Computed values

monoclinic Cs2AuInH6 (space group Cm) | PBEsol | transverse speed of sound in a polycrystal 0.929 km/s | elastic Debye temperature 113.1 K
monoclinic ZrSSe (space group P21/m), under biaxial strain of +0.75% in the (100) plane | PET-OMAD-S+D3(BJ) (machine-learned potential) | energy relative to the unstrained cell 1.000 meV/atom | mean in-plane stress, positive in tension 1.001 GPa
Sr3Al2As3P (space group C2), +2.4% uniaxial strain along [100], other dimensions held | r2SCAN | lowest optical phonon at the zone centre (negative if imaginary) 56.82 cm⁻¹
triclinic TiTeSe2S2 (space group P-1), under biaxial strain of +1.2% in the (100) plane | rVV10 | computed band gap 0.16 eV
orthorhombic LaTiNO2 (space group I212121) | PBEsol | volume 12.1 Å³ per atom
F (space group I4/m) | LDA (remark: without LO-TO splitting) | highest zone-center phonon frequency 895 cm⁻¹
TiMo3Si2C6 (space group P3m1), -1.5% uniaxial strain along [0001] | r2SCAN | lowest optical phonon at the zone centre (negative if imaginary) 51.23 cm⁻¹
monoclinic Cs3Bi3Te2SSe3 (space group Cm) | r2SCAN | static dielectric constant 43.5
orthorhombic Fe2BiSbO8 (space group Immm), +2.4% [100] uniaxial strain | LDA | net magnetic moment 0.00 μB per atom
KIrSe2 (space group R-3m) | PET-OMat-S+D3(BJ) (machine-learned potential) | bulk modulus 63 GPa
cubic lutetium disilicate (space group Fd-3m) | MACE-MPA-0 (machine-learned potential) | lowest optical phonon at the zone centre (negative if imaginary) 33.13 cm⁻¹
monoclinic NaAlS2 (space group C2/c) | PBEsol | mean electron effective mass 0.27 electron masses